DFT results

Within r²SCAN, ScZr₁₂In₃ (P4/mmm, #123) is found to have a formation energy of -0.20 eV atom⁻¹.
Within r²SCAN+rVV10, Hg₈Cd₁₅TcSe₁₆S₈ (P1, #1) is found to have a bulk modulus B_0 of 56 GPa.
Ba₃In₂Sb₄ (Pnnm, #58) was studied in HSE06 with spin-orbit coupling, where its computed energy band gap equals 0.27 eV.
Within HSE06+D3, ZrSnO₃ (R3̄, #148) is found to have a computed energy band gap of 2.82 eV.